Calculated properties

Crystal, System, Functional, Remark, ¹⁷O a_iso [MHz], Smallest-magnitude ¹⁷O A-tensor principal component [MHz], Intermediate-magnitude ¹⁷O A-tensor principal component [MHz], Largest-magnitude principal value of the ¹⁷O hyperfine tensor [MHz]
amorphous In-Ga-Zn oxide (In:Ga:Zn = 1:1:2), "O atom (neighbours Ga at 1.81 Å (which has 3 O), Zn at 1.94 Å (4 O), Zn at 1.96 Å (4 O); 3.23 Å from the defect) at an O vacancy (charge +1; the missing O was bonded to 1 In, 1 Ga and 2 Zn; nearest metals Ga at 1.9 Å, Zn at 1.9 Å, In at 2.1 Å, Zn at 2.4 Å and In at 3.3 Å)", r2SCAN meta-GGA, not checked against measurements; a learned potential made the glass; it may ionize in a larger cell; this form is never the stable one in HSE06, -25.3, -12.4, -12.7, -50.8
"InGaZnO4 (amorphous, low density, 5.24 g/cm³)", "O atom (neighbours Ga at 1.81 Å (which has 4 O), Ga at 1.89 Å (4 O), In at 2.19 Å (6 O); 2.63 Å from the defect) at an O vacancy (charge +1; the missing O was bonded to 2 Ga and 1 Zn; nearest metals Ga at 1.8 Å, Ga at 1.8 Å, Zn at 2.2 Å, Ga at 3.2 Å and In at 3.4 Å)", r2SCAN meta-GGA, not checked against measurements; a learned potential made the glass; this form is never the stable one in HSE06, -49.4, -39.4, -39.5, -69.5
amorphous Ga2O3, "O atom (neighbours Ga at 1.90 Å (which has 5 O), Ga at 2.00 Å (5 O), Ga at 2.09 Å (5 O), Ga at 2.16 Å (4 O); 2.52 Å from the defect) at an O vacancy holding one H (charge 0; as H on metal; the missing O was bonded to 3 Ga; nearest metals Ga at 1.9 Å, Ga at 2.0 Å, Ga at 2.4 Å, Ga at 3.4 Å and Ga at 3.6 Å)", LAK on r2SCAN geometries, not checked against measurements; a learned potential made the glass; it may ionize in a larger cell; this form is never the stable one in HSE06, -76.9, -68.6, -68.7, -93.5
amorphous Ga-Zn oxide (Ga:Zn = 5:1), "O atom (neighbours Ga at 1.86 Å (which has 4 O), Ga at 1.90 Å (4 O), Ga at 2.08 Å (5 O); 1.71 Å from the defect) at an O vacancy (charge +1; the missing O was bonded to 2 Ga and 1 Zn; nearest metals Ga at 1.7 Å, Ga at 2.5 Å, Zn at 2.8 Å, Ga at 3.4 Å and Ga at 3.6 Å)", HSE06 on r2SCAN geometries, not checked against measurements; a learned potential made the glass; it may ionize in a larger cell; this form is never the stable one in HSE06, -144, -135, -135, -162